Calculated properties

Within DFT (r2SCAN), GaMg2Sn3 [P4/mmm] (remark: elastically unstable) is found to have an elastic constant C11 of 42.7 GPa, an elastic constant C12 of 55.5 GPa, an elastic constant C13 of 49.1 GPa, an elastic constant C33 of 64.3 GPa, an elastic constant C44 of 5.7 GPa and an elastic constant C66 of 23.1 GPa.
Ba7Rh2Ag2 [P-1] was studied in DFT (r2SCAN), where its elastic constant C45 equals 1.3 GPa, its elastic constant C46 equals 0.8 GPa and its elastic constant C56 equals 1.8 GPa.
La6SbS5 [C2/m] was studied in r2SCAN+rVV10, where its elastic constant C46 equals 28.5 GPa.
Within r2SCAN+rVV10, Se2TeZn3 [Cc] is found to have an elastic constant C46 of -10.1 GPa.
AgF6Rh [P2_1/c] was studied in DFT (r2SCAN), where its elastic constant C44 equals 3.2 GPa, its elastic constant C55 equals 6.9 GPa, its elastic constant C66 equals 37.8 GPa, its elastic constant C15 equals -3.1 GPa, its elastic constant C25 equals -3.9 GPa and its elastic constant C35 equals 9.6 GPa.
ZrNi6Zn5 [P2/m] was studied in DFT (r2SCAN), where its elastic constant C11 equals 269 GPa, its elastic constant C12 equals 139 GPa, its elastic constant C13 equals 77.4 GPa, its elastic constant C22 equals 221 GPa, its elastic constant C23 equals 127 GPa and its elastic constant C33 equals 286 GPa.
Within DFT (r2SCAN), hexagonal perovskite Ba3MgO9Sb2 is found to have an elastic constant C11 of 204 GPa, an elastic constant C12 of 70.0 GPa, an elastic constant C13 of 53.5 GPa, an elastic constant C33 of 239 GPa and an elastic constant C44 of 39.6 GPa.
Au2GeTe2 [P2_1/c] was studied in r2SCAN+rVV10, where its elastic constant C44 equals 19.5 GPa, its elastic constant C55 equals 4.6 GPa, its elastic constant C66 equals 5.7 GPa, its elastic constant C15 equals -4.8 GPa, its elastic constant C25 equals -0.7 GPa and its elastic constant C35 equals -2.0 GPa.
C6H7N5O4S [P-1] was studied in r2SCAN+rVV10, where its elastic constant C44 equals 25.9 GPa, its elastic constant C55 equals 5.7 GPa, its elastic constant C66 equals 6.6 GPa, its elastic constant C14 equals 6.6 GPa, its elastic constant C15 equals -0.1 GPa and its elastic constant C16 equals 0.8 GPa.
C5Ca4CuNi2 [C2/m] was studied in DFT (r2SCAN), where its elastic constant C11 equals 141 GPa, its elastic constant C12 equals 32.2 GPa, its elastic constant C13 equals 91.4 GPa, its elastic constant C22 equals 168 GPa, its elastic constant C23 equals 40.1 GPa and its elastic constant C33 equals 115 GPa.
Within DFT (r2SCAN), AgO8S2Sn [R-3] is found to have an elastic constant C11 of 82.5 GPa, an elastic constant C12 of 46.8 GPa, an elastic constant C13 of 33.1 GPa, an elastic constant C33 of 46.2 GPa, an elastic constant C44 of 26.8 GPa and an elastic constant C14 of 3.2 GPa.
Within DFT (r2SCAN), UO3 [Pm-3m] is found to have an elastic constant C11 of 412 GPa, an elastic constant C12 of 36.6 GPa and an elastic constant C44 of 26.7 GPa.